Simulation summary

- Ir6 Mn1 Ti5 [#10]: GGA-PBEsol (remark: not the ground state; without LO-TO splitting) highest phonon wavenumber at q = 0 (without LO–TO splitting) 373 cm-1
- CoNiCu6 [P3m1]: GGA-PBEsol (remark: without LO-TO splitting) highest phonon wavenumber at q = 0 (without LO–TO splitting) 281 cm-1
- TiTaMoAl [P4mm]: PET-MAD-S 1.6 (machine-learned potential) (remark: without LO-TO splitting) highest phonon wavenumber at q = 0 (without LO–TO splitting) 311 cm-1
- Al1 Pt1 Ta1 [#216]: GGA-PBEsol (remark: without LO-TO splitting) highest phonon wavenumber at q = 0 (without LO–TO splitting) 290 cm-1
- Hf1 Sn1 Zr1 [#62]: MACE-MPA-0 (machine-learned potential) (remark: without LO-TO splitting) highest phonon wavenumber at q = 0 (without LO–TO splitting) 157 cm-1
- Rb3AuI2 [I4/mmm]: GGA-PBEsol (remark: without LO-TO splitting) highest phonon wavenumber at q = 0 (without LO–TO splitting) 84 cm-1
- Hf1 Mn2 Nb1 [#123]: MACE-MPA-0 (machine-learned potential) (remark: without LO-TO splitting) highest phonon wavenumber at q = 0 (without LO–TO splitting) 242 cm-1
- O3 Os1 Sr1 [#12]: MACE-MPA-0 (machine-learned potential) (remark: without LO-TO splitting) highest phonon wavenumber at q = 0 (without LO–TO splitting) 671 cm-1
- Br3 Cl1 Pd1 Tl2 [#38]: PET-OMat-S (machine-learned potential) (remark: without LO-TO splitting) highest phonon wavenumber at q = 0 (without LO–TO splitting) 287 cm-1
- CuGaOS [P21/c]: GGA-PBEsol (remark: without LO-TO splitting) highest phonon wavenumber at q = 0 (without LO–TO splitting) 765 cm-1
- P1 Si1 Ta1 [#129]: PET-OMat-S (machine-learned potential) (remark: without LO-TO splitting) highest phonon wavenumber at q = 0 (without LO–TO splitting) 446 cm-1
- SrCaGe [F-43m]: GGA-PBEsol (remark: without LO-TO splitting) highest phonon wavenumber at q = 0 (without LO–TO splitting) 157 cm-1
- Mn5Fe2Ni3 [P4/mmm]: MEAM (force field) (remark: without LO-TO splitting) highest phonon wavenumber at q = 0 (without LO–TO splitting) 303 cm-1
- Co2Al3 [I4/mmm]: GGA-PBEsol (remark: without LO-TO splitting) highest phonon wavenumber at q = 0 (without LO–TO splitting) 418 cm-1
- MgPtIn [F-43m]: PET-OMat-S (machine-learned potential) (remark: without LO-TO splitting) highest phonon wavenumber at q = 0 (without LO–TO splitting) 215 cm-1
- Pb4CdS5 [I4/m]: PET-OMat-S (machine-learned potential) (remark: without LO-TO splitting) highest phonon wavenumber at q = 0 (without LO–TO splitting) 216 cm-1
- Ag3 Cu2 [#129]: EAM (force field) (remark: without LO-TO splitting) highest phonon wavenumber at q = 0 (without LO–TO splitting) 225 cm-1
- Sb3Te2 [R-3m]: PET-OMat-S (machine-learned potential) (remark: doubtful: it relaxed to a cell whose proportions differ from the given one's by over 8%; without LO-TO splitting) highest phonon wavenumber at q = 0 (without LO–TO splitting) 154 cm-1
- Hf1 O4 V1 [#12]: MACE-MPA-0 (machine-learned potential) (remark: without LO-TO splitting) highest phonon wavenumber at q = 0 (without LO–TO splitting) 825 cm-1
- F6 Fr2 Lu1 Rb1 [#225]: GGA-PBEsol (remark: without LO-TO splitting) highest phonon wavenumber at q = 0 (without LO–TO splitting) 489 cm-1
- Co1 Mo2 Ni1 [#139]: SevenNet-0 (machine-learned potential) (remark: without LO-TO splitting) highest phonon wavenumber at q = 0 (without LO–TO splitting) 217 cm-1
- Ba1 O4 [#15]: SevenNet-0 (machine-learned potential) (remark: doubtful: it relaxed to a cell whose proportions differ from the given one's by over 8%; without LO-TO splitting) highest phonon wavenumber at q = 0 (without LO–TO splitting) 1092 cm-1
- Cu1 Ga4 Pt1 [#123]: GGA-PBEsol (remark: without LO-TO splitting) highest phonon wavenumber at q = 0 (without LO–TO splitting) 218 cm-1
- Al1 Pt4 Sc2 Si1 [#38]: PET-OMat-S (machine-learned potential) (remark: without LO-TO splitting) highest phonon wavenumber at q = 0 (without LO–TO splitting) 376 cm-1